Calculated properties

We ran optB88-vdW on SnGeSi₄N₈ (space group Pm) (uniaxial [100] strain of +1%) and found that its mean electron effective mass is 0.43 m_e.

We ran MS1 on Ir3Rh3Pt2Al8 (space group Fmm2) (Fmm2 order with 43% unlike pairs) (remark: doubtful: it includes the strain energy of another functional's geometry) and found that its formation energy is -1.09 eV/atom.

We ran HSE06 on Ag₂Cu₄Al (space group R3m) and found that its calculated band gap is 0.00 eV.

When Ni₅CuGa₄ (space group P4/mmm) is calculated with GAM, the calculated band gap is 0.00 eV.

When Mg₃HfTi₂Ag₆ (space group Cmmm) (uniaxial [100] strain of +2%) is calculated with AM05, the net magnetic moment is 0.17 μB/atom.

When Ba₂UAu₂S₅ (space group C2/m) is calculated with PET-OMat-S+D3(BJ) (machine-learned potential) (remark: without LO-TO splitting), the highest zone-center phonon frequency is 298 cm-1.

When Hf₃CoO (space group Cmcm) is calculated with PET-OMat-S (machine-learned potential), the volume is 15.7 Å³/atom.

When BaMoAsO6 (space group P-31c) is calculated with LDA, the density of states within about 0.4 eV of the Fermi level is 0.226 states/eV per atom and the largest spin moment on one atom is 0.000 μB.

We ran PBEsol+DMFT on MnAl₂ (space group P4/mmm) and found that its largest lasting moment of a d shell in the paramagnet is 1.287 μB, its largest instantaneous moment of a d shell is 2.269 μB and its mass enhancement of the quasiparticles is 2.827.

We ran SevenNet-0 (machine-learned potential) on Ni₇Sn (space group P6̄m2) (biaxially strained by -1.2% in the (0001) plane) and found that its volume is 11.6 Å³/atom.

We ran r²SCAN+rVV10 on TiTaCo₃Ir (space group R3m) and found that its net magnetic moment is 0.63 μB/atom.

We ran SG4 on Li2BeSnSe4 (space group I-4) and found that its hole mass (harmonic mean over directions) is 0.507 m_e.

When Mg₆Pd₂AlGa (space group Pmm2) (uniaxial [010] strain of -0.5%) is calculated with HSE06, the calculated band gap is 0.00 eV.

When BaVCoP₂ (space group I4̄m2) (under 6 GPa pressure) is calculated with LAK, the calculated band gap is 0.00 eV.

When Cd₃Pb₂Se₄Te (space group R3m) is calculated with optB88-vdW (remark: doubtful: it includes the strain energy of another functional's geometry), the formation energy is -0.44 eV/atom.

We ran PBEsol on Ti₅VAg₈ (space group Cmmm) (biaxially strained by +1.2% in the (001) plane) (remark: not the ground state) and found that its net magnetic moment is 0.14 μB/atom.

When Ti₂NbWC₃ (space group Cm) is calculated with TM (remark: doubtful: it includes the strain energy of another functional's geometry), the formation energy is -0.71 eV/atom.

We ran HSE06 on NaLiBeGeSe₄ (space group I4̄) ([001] axis strained by +1%, remaining dimensions unchanged) and found that its calculated band gap is 3.12 eV.

When Cs2CdPb (space group Cmcm) is calculated with optB88-vdW, the shear modulus (Hill average) is 5.64 GPa, the Young's modulus (Hill average) is 14.90 GPa, the Poisson's ratio (Hill average) is 0.320, the longitudinal speed of sound in a polycrystal is 2.008 km/s and the transverse speed of sound in a polycrystal is 1.033 km/s.

When CaLaIr₃Rh (space group R3̄m) is calculated with HSE06, the calculated band gap is 0.00 eV.

When Na₂CdBr₄ (space group Cmmm) is calculated with mTASK, the onset of strong absorption (10 per μm) is 5.861 eV, the reflectance at 589 nm is 5.422 %, the refractive index at 589 nm is 1.607, the extinction coefficient at 589 nm is 0.000, the refractive index at 193 nm is 1.986 and the extinction coefficient at 193 nm is 0.329.

When CIN (space group R3m) is calculated with LDA, the shear modulus (Hill average) is 9.79 GPa, the Young's modulus (Hill average) is 24.67 GPa, the elastic constant C11 is 12.98 GPa, the elastic constant C12 is 5.01 GPa and the elastic constant C13 is 2.12 GPa.

When C₃₄H₄₄ (space group P1̄) (under 3 GPa pressure) is calculated with HSE06+D3, the calculated band gap is 1.94 eV.

When K4InBrCl4 (space group Cm) (-2.4% biaxial strain in the (001) plane) is calculated with r2SCAN, the hole mass (harmonic mean over directions) is 0.838 m_e, the energy relative to the unstrained cell is 4.759 meV/atom and the mean in-plane stress, positive in tension is -0.920 GPa.

When C₅H₈Se₃ (space group C2/c) is calculated with r²SCAN+D3(BJ), the volume is 12.9 Å³/atom.

We ran LDA+SOC on Zr₂WSi₂ (space group P4/mbm) and found that its volume is 16.4 Å³/atom.

We ran PBE on Ho₅Fe₂C₇ (space group Cmmm) and found that its formation energy is -0.26 eV/atom.

We ran r2SCAN on MoCo5 (space group Cmmm) (+3% biaxial strain in the (100) plane) and found that its volume is 11.6 Å³/atom.

When Lu₃O (space group P6₃/mcm) (biaxially strained by +1.6% in the (101̄0) plane) is calculated with MS-B86bl, the density of states within about 0.2 eV of the Fermi level is 0.882 states/eV per atom.

We ran PBEsol on LiTaPt₂ (space group P4/mmm) and found that its elastic constant C44 is 111.5 GPa, its Poisson's ratio (Hill average) is 0.258, its longitudinal speed of sound in a polycrystal is 3.957 km/s, its transverse speed of sound in a polycrystal is 2.261 km/s and its elastic Debye temperature is 308.6 K.

When AsSe₂ (space group C2/m) (under 4 GPa pressure) is calculated with ωB97X, the calculated smallest direct gap is 5.267 eV.

When ZnAs₂Te (space group R3m) is calculated with PET-OMAD-S+D3(BJ) (machine-learned potential), the formation energy is 0.00 eV/atom.